We ran hybrid DFT (HSE06) on Ga on Si's site next to interstitial Fe in diamond cubic Si (space group Fd-3m) (charge +1, spin 2, about Cs symmetry, nucleus: Si with 4 Si at 2.35 to 2.36 Å, 4.8 Å from the atom with the most spin, mean of 2 alike) and found that its N↑ − N↓ in the atom's Voronoi cell is 0.031 electrons, its integrated s spin density inside the atomic PAW sphere is 0.002 electrons, its p-orbital spin population in the atom's PAW sphere is 0.014 electrons and its d-orbital spin population in the atom's PAW sphere is 0.001 electrons.
When Ti on Hf's site in monoclinic HfO2 (space group P21/c) (charge +1, spin 1/2, about C1 symmetry, nucleus: Hf with 7 O at 2.03 to 2.27 Å, 2.27 Å from the atom with the most spin) is calculated with DD-PBE0 on HSE06 geometries, the N↑ − N↓ in the atom's Voronoi cell is -0.010 electrons.
We ran hybrid DFT (HSE06) on an oxygen–silicon divacancy (V_O–V_Si) in low quartz (O₂Si) (charge +1, spin 1/2, about C1 symmetry, nucleus: Si with 4 O at 1.57 to 1.90 Å, 1.9 Å from the atom with the most spin) (remark: this charge is never the stable one) and found that its N↑ − N↓ in the atom's Voronoi cell is -0.003 electrons, its integrated s spin density inside the atomic PAW sphere is -0.001 electrons, its p-orbital spin population in the atom's PAW sphere is -0.002 electrons and its d-orbital spin population in the atom's PAW sphere is 0.001 electrons.
We ran PBEsol on HSE06 geometries on N on C's site next to interstitial H in 4H-SiC (space group P63mc) (4H polytype, charge +1, spin 1/2, on the quasi-cubic site of C, about Cs symmetry, nucleus: Si with 4 C at 1.87 to 1.89 Å, 2.46 Å from the atom with the most spin) (remark: this charge is never the stable one) and found that its N↑ − N↓ in the atom's Voronoi cell is 0.007 electrons.
When Si on the N site neighboring a N-site vacancy (Si_N–V_N) in beta-N₄Si₃ (charge -3, spin 1/2, on the N site with 3 Si at a mean 1.74 Å and the N site with 3 Si at a mean 1.74 Å, about C1 symmetry, nucleus: Si with 4 N at 1.69 to 1.75 Å, 5.23 Å from the atom with the most spin) is calculated with r2SCAN on HSE06 geometries, the N↑ − N↓ in the atom's Voronoi cell is 0.013 electrons.
We ran PBEsol on HSE06 geometries on the divacancy (V_Ge–V_Ge) in diamond-cubic Ge (space group Fd3̄m, #227) (at the measured lattice, charge -1, spin 1/2, about Cs symmetry, nucleus: Ge with 4 Ge at 2.45 to 2.50 Å, 2.5 Å from the atom with the most spin, mean of 2 alike, the higher in isotropic coupling's size of 2 such) (remark: this charge is never the stable one; another electronic state than HSE06's; may be spin-contaminated) and found that its N↑ − N↓ in the atom's Voronoi cell is 0.041 electrons.
We ran hybrid DFT (HSE06) on a P interstitial (Pᵢ) in ZB InP (charge 0, spin 1/2, about Cs symmetry, nucleus: In with 5 P at 2.53 to 2.93 Å, 2.93 Å from the atom with the most spin, mean of 2 alike) and found that its N↑ − N↓ in the atom's Voronoi cell is 0.014 electrons, its integrated s spin density inside the atomic PAW sphere is -0.002 electrons, its p-orbital spin population in the atom's PAW sphere is -0.009 electrons and its d-orbital spin population in the atom's PAW sphere is 0.021 electrons.
We ran hybrid DFT (HSE06) on Sn on Zr's site in monoclinic ZrO2 (space group P21/c) (charge +1, spin 1/2, about C1 symmetry, nucleus: Sn with 7 O at 2.03 to 2.41 Å, part of the defect, 2.17 Å from the atom with the most spin) and found that its N↑ − N↓ in the atom's Voronoi cell is -0.006 electrons, its integrated s spin density inside the atomic PAW sphere is -0.003 electrons, its p-orbital spin population in the atom's PAW sphere is -0.007 electrons, its d-orbital spin population in the atom's PAW sphere is -0.002 electrons and its N_f↑ − N_f↓ in the atom's PAW sphere is 0.001 electrons.
We ran hybrid DFT (HSE06) on a Fe substitutional on Ga neighboring a N-site vacancy (Fe_Ga–V_N) in wurtzite GaN (charge +2, spin 2, about Cs symmetry, nucleus: Ga with 4 N at 1.92 to 1.95 Å, 3.24 Å from the atom with the most spin) and found that its N↑ − N↓ in the atom's Voronoi cell is 0.008 electrons, its integrated s spin density inside the atomic PAW sphere is 0.003 electrons, its p-orbital spin population in the atom's PAW sphere is 0.006 electrons and its d-orbital spin population in the atom's PAW sphere is 0.003 electrons.
We ran PBEsol on HSE06 geometries on Al on Sn's site in rutile SnO2 (space group P42/mnm) (charge +1, spin 1, about C1 symmetry, nucleus: Sn with 6 O at 2.02 to 2.24 Å, 2.24 Å from the atom with the most spin) (remark: not a gapped ground state in this method) and found that its N↑ − N↓ in the atom's Voronoi cell is -0.005 electrons.
We ran DD-PBE0 on HSE06 geometries on a Fe interstitial defect (Feᵢ) in zinc-blende GeSi (space group F4̄3m, #216) (an ordered alloy, charge +1, spin 3/2, about C3v symmetry, nucleus: Si with 4 Ge at 2.38 to 2.44 Å and 1 Fe at 2.50 Å, 2.5 Å from the atom with the most spin) and found that its N↑ − N↓ in the atom's Voronoi cell is 0.019 electrons.
We ran r2SCAN on HSE06 geometries on Fe on Ti's site in anatase TiO2 (space group I41/amd) (charge -1, spin 5/2, about D2d symmetry, nucleus: Ti with 6 O at 1.87 to 1.99 Å, 3.75 Å from the atom with the most spin, mean of 4 alike) and found that its N↑ − N↓ in the atom's Voronoi cell is 0.029 electrons.
We ran DD-PBE0 on HSE06 geometries on a F substitutional on O neighboring a Si-site vacancy (F_O–V_Si) in sinoite (N₂OSi₂) (charge -1, spin 1, about C1 symmetry, nucleus: Si with 1 O at 1.63 Å and 3 N at 1.69 to 1.74 Å, 1.69 Å from the atom with the most spin) and found that its N↑ − N↓ in the atom's Voronoi cell is 0.007 electrons.
When an O-site vacancy (V_O) in hexagonal La₂O₃ (space group P3̄m1, #164) (charge +1, spin 1/2, on the O site with 6 La at a mean 2.73 Å, about D3d symmetry, nucleus: La with 7 O at 2.35 to 2.75 Å, 3.82 Å from the atom with the most spin, mean of 6 alike) is calculated with hybrid DFT (HSE06), the N↑ − N↓ in the atom's Voronoi cell is 0.001 electrons.
When a C interstitial defect (Cᵢ) in sapphire (Al₂O₃) (charge +1, spin 1/2, about C1 symmetry, nucleus: C with 2 O at 1.37 to 1.45 Å and 1 Al at 1.86 Å, part of the defect and with the most spin) is calculated with r2SCAN on HSE06 geometries (remark: this charge is never the stable one), the N↑ − N↓ in the atom's Voronoi cell is 0.727 electrons.
We ran r2SCAN on HSE06 geometries on a N interstitial defect (Nᵢ) in GaInO₄Zn (space group P2/m, #10) (Ga and Zn ordered in rows, charge +2, spin 1/2, about Cs symmetry, nucleus: In with 6 O at 2.10 to 2.39 Å, 3.07 Å from the atom with the most spin, mean of 2 alike) and found that its N↑ − N↓ in the atom's Voronoi cell is 0.005 electrons.
We ran hybrid DFT (HSE06) on a Ga-site vacancy (V_Ga) in zinc-blende GaP (charge -2, spin 1/2, about C3v symmetry, nucleus: P with 3 Ga at 2.32 to 2.34 Å, 3.64 Å from the atom with the most spin, mean of 3 alike) and found that its N↑ − N↓ in the atom's Voronoi cell is 0.032 electrons, its integrated s spin density inside the atomic PAW sphere is 0.003 electrons, its p-orbital spin population in the atom's PAW sphere is 0.016 electrons and its d-orbital spin population in the atom's PAW sphere is 0.001 electrons.